Computed values

Ba5Te3SSe in Cm, +3.6% shear strain between [001] and [010] by MS-B86bl → theoretical E$_{gap}$ 1.94 eV
MgNi$_2$Zr in Amm2 by PBEsol (remark: doubtful) → average Fermi velocity 2.948 10⁵ m/s